Calculated properties

Compound	Case	Method	Remark	Result
gas-phase reaction MgCp2(NCMe) → MgCp2 + MeCN	NCMe: acetonitrile	CCSD(T)//PBE0-D3(BJ)	not checked against measurements	BDE at 298 K 16.9 kJ/mol
the gas-phase reaction SiMe3(SiH3) → SiMe2(SiH3) + Me	-	r2SCAN-D4//PBE0-D3(BJ)	-	BDE at 298 K 339.6 kJ/mol
gas-phase reaction GeH2(NCMe) → GeH2 + MeCN	NCMe: acetonitrile	r2SCAN-D4//PBE0-D3(BJ)	not checked against measurements	BDE at 298 K 82.4 kJ/mol
gas-phase reaction Ir(tfac)3 → Ir(tfac)2 + tfac	tfac: trifluoroacetylacetonato	PBE0-D3(BJ)	not checked against measurements	BDE at 298 K 316.3 kJ/mol; reaction entropy at 298 K and 1 bar 228 J/(mol K)
the gas-phase reaction InEtCl2 → InEtCl + Cl	-	CCSD(T)//PBE0-D3(BJ)	not checked against measurements	BDE at 298 K 373.9 kJ/mol
gas-phase reaction ZrCl4(thf) → ZrCl4 + THF	thf: tetrahydrofuran	r2SCAN-D4//PBE0-D3(BJ)	not checked against measurements	BDE at 298 K 84.1 kJ/mol
gas-phase reaction Ti(NMe2)3(hfac) → Ti(NMe2)3 + hfac	hfac: hexafluoroacetylacetonato	ωB97M-V//PBE0-D3(BJ)	not checked against measurements	BDE at 298 K 449.5 kJ/mol; Gibbs energy change on reaction at 298 K and 1 bar 383 kJ/mol; Gibbs energy change on reaction at 500 K and 1 bar 336 kJ/mol; Gibbs energy change on reaction at 700 K and 1 bar 289 kJ/mol
gas-phase reaction NiCl2(PMe3)2 → NiCl2(PMe3) + PMe3	-	r2SCAN-D4//PBE0-D3(BJ)	this method missed its lab check; a ground state's spin is unsure	BDE at 298 K 151.4 kJ/mol
gas-phase reaction SnH2Et2 → SnHEt2 + H	-	ωB97M(2)//PBE0-D3(BJ)	-	BDE at 298 K 319.6 kJ/mol
gas-phase reaction YCl3(C2H4) → YCl3 + C2H4	-	r2SCAN-D4//PBE0-D3(BJ)	not checked against measurements	BDE at 298 K 76.3 kJ/mol
the gas-phase reaction SiI(OMe)3 → SiI(OMe)2 + OMe	-	CCSD(T)//PBE0-D3(BJ)	not checked against measurements	BDE at 298 K 504.7 kJ/mol
the gas-phase reaction Sr(thd)2 → Sr(thd) + thd	thd: 2,2,6,6-tetramethyl-3,5-heptanedionato	ωB97M-V//PBE0-D3(BJ)	not checked against measurements	BDE at 298 K 502.3 kJ/mol; Gibbs energy change on reaction at 298 K and 1 bar 436 kJ/mol; Gibbs energy change on reaction at 500 K and 1 bar 388 kJ/mol; Gibbs energy change on reaction at 700 K and 1 bar 340 kJ/mol
gas-phase reaction InCl2(NCO) → InCl2 + NCO	-	ωB97M(2)//PBE0-D3(BJ)	not checked against measurements	BDE at 298 K 348.3 kJ/mol
gas-phase reaction SiH2(PMe3) → SiH2 + PMe3	-	PBE0-D3(BJ)	not checked against measurements	BDE at 298 K 188.4 kJ/mol; reaction entropy at 298 K and 1 bar 141 J/(mol K)
gas-phase reaction Hf(NMe2)(OMe)3 → Hf(NMe2)(OMe)2 + OMe	-	ωB97M(2)//PBE0-D3(BJ)	not checked against measurements	BDE at 298 K 485.4 kJ/mol
gas-phase reaction SnCl4 → SnCl3 + Cl	-	r2SCAN-D4//PBE0-D3(BJ)	-	BDE at 298 K 339.5 kJ/mol
gas-phase reaction Ta(NtBu)(OtBu)3 → Ta(NtBu)(OtBu)2 + OtBu	-	ωB97M(2)//PBE0-D3(BJ)	not checked against measurements	BDE at 298 K 492.9 kJ/mol
gas-phase reaction SnMe3(OtBu) → SnMe3 + OtBu	-	r2SCAN-D4//PBE0-D3(BJ)	not checked against measurements	BDE at 298 K 324.8 kJ/mol
gas-phase reaction HfCl3(hmds) → HfCl3 + hmds	hmds: bis(trimethylsilyl)amido	CCSD(T)//PBE0-D3(BJ)	not checked against measurements	BDE at 298 K 488.3 kJ/mol
the gas-phase reaction TeCl(hmds) → TeCl + hmds	hmds: bis(trimethylsilyl)amido	ωB97M(2)//PBE0-D3(BJ)	not checked against measurements; spin-orbit coupling is treated only roughly	BDE at 298 K 267.9 kJ/mol
gas-phase reaction ZrCl3(hmds) → ZrCl3 + hmds	hmds: bis(trimethylsilyl)amido	r2SCAN-D4//PBE0-D3(BJ)	not checked against measurements	BDE at 298 K 430.6 kJ/mol
gas-phase reaction Si(CH2Ph)Cl3 → SiCl3 + CH2Ph	-	ωB97M(2)//PBE0-D3(BJ)	-	BDE at 298 K 348.0 kJ/mol
gas-phase reaction Si(NMe2)(OMe)3 → Si(NMe2)(OMe)2 + OMe	-	PBE0-D3(BJ)	not checked against measurements	BDE at 298 K 479.7 kJ/mol; reaction entropy at 298 K and 1 bar 180 J/(mol K)
gas-phase reaction GaMe(OH)2 → GaMe(OH) + OH	-	PBE0-D3(BJ)	not checked against measurements	BDE at 298 K 422.9 kJ/mol; reaction entropy at 298 K and 1 bar 160 J/(mol K)
gas-phase reaction MnF → Mn + F	-	ωB97M(2)//PBE0-D3(BJ)	-	BDE at 298 K 450.2 kJ/mol
gas-phase reaction MnCp(CO)2(NMe3) → MnCp(CO)(NMe3) + CO	-	ωB97M-V//PBE0-D3(BJ)	this method missed its lab check; unsure, as CCSD(T) disagrees; a ground state's spin is unsure	BDE at 298 K 137.6 kJ/mol; Gibbs energy change on reaction at 298 K and 1 bar 79 kJ/mol; Gibbs energy change on reaction at 500 K and 1 bar 40 kJ/mol; Gibbs energy change on reaction at 700 K and 1 bar 1 kJ/mol
gas-phase reaction Al(tfac)3 → Al(tfac)2 + tfac	tfac: trifluoroacetylacetonato	ωB97M(2)//PBE0-D3(BJ)	not checked against measurements; the program warned about an electronic state	BDE at 298 K 464.3 kJ/mol
gas-phase reaction Ir(CO)4 → Ir(CO)3 + CO	-	PBE0-D3(BJ)	not checked against measurements	BDE at 298 K 147.0 kJ/mol; reaction entropy at 298 K and 1 bar 163 J/(mol K)
the gas-phase reaction Pd(tfac)2 → Pd(tfac) + tfac	tfac: trifluoroacetylacetonato	CCSD(T)//PBE0-D3(BJ)	not checked against measurements	BDE at 298 K 353.6 kJ/mol
gas-phase reaction WO(NEtMe)4 → WO(NEtMe)3 + NEtMe	-	ωB97M(2)//PBE0-D3(BJ)	not checked against measurements	BDE at 298 K 256.0 kJ/mol
gas-phase reaction La(allyl)3 → La(allyl)2 + allyl	-	ωB97M-V//PBE0-D3(BJ)	not checked against measurements	BDE at 298 K 302.3 kJ/mol; Gibbs energy change on reaction at 298 K and 1 bar 248 kJ/mol; Gibbs energy change on reaction at 500 K and 1 bar 209 kJ/mol; Gibbs energy change on reaction at 700 K and 1 bar 170 kJ/mol
the gas-phase reaction Rh(allyl)(cod) → Rh(cod) + allyl	cod: 1,5-cyclooctadiene	PBE0-D3(BJ)	not checked against measurements	BDE at 298 K 301.7 kJ/mol; reaction entropy at 298 K and 1 bar 194 J/(mol K)